Simulation summary

compound & system & theory & remark & result \\
\hline
gaseous BCl(OH2) & name: aquachloroboron & binary-encounter-Bethe (BEB) theory on G0W0 levels//ωB97X-D3(BJ) & not checked against measurements & electron energy at the peak of the ionization cross section 76 eV \\
gaseous AsH2(OiPr) & name: isopropoxyarsine & G0W0@ωB97X-D3(BJ)//ωB97X-D3(BJ) & not checked against measurements & binding energy of occupied level 12 (counted from the highest, with levels of like energy grouped) 20.5 eV; binding energy of occupied level 13 (counted from the highest, with levels of like energy grouped) 22.6 eV; binding energy of occupied level 14 (counted from the highest, with levels of like energy grouped) 24.7 eV; binding energy of occupied level 15 (counted from the highest, with levels of like energy grouped) 30.7 eV \\
4H-silicon carbide & Cr$_{\mathrm{C}}$ defect, neutral defect with 2 unpaired electrons at the C k site of the 4H polytype, off-site Cr after relaxation (similar to a vacancy–interstitial pair), isotropic average & PBEsol (partly with r2SCAN force constants) + T-matrix and Boltzmann transport & the same calculation in r2SCAN missed its lab check; leaves out scattering by the defect's spin or reorientation; from a small supercell, whose images affect the defect strongly & threshold defect concentration (lowering the lattice thermal conductivity at 300 K by 10%) 1.9e+18 cm⁻³; threshold defect concentration (lowering the lattice thermal conductivity at 300 K by 50%) 3.5e+19 cm⁻³ \\
A-type lanthana & Fe$_{\mathrm{La}}$ defect, charge +1, spin 3, about Cs symmetry, nucleus: O with 5 La at 2.68 to 2.80 Å and 4 O at 2.97 to 3.02 Å, 3.31 Å from the atom with the most spin & HSE06 & - & principal ¹⁷O hyperfine value (smallest in size) 14.3 MHz; principal ¹⁷O hyperfine value (middle in size) 14.4 MHz; principal ¹⁷O hyperfine value (largest in size) -48.8 MHz; core-polarization part of the isotropic ¹⁷O hyperfine coupling 18.0 MHz \\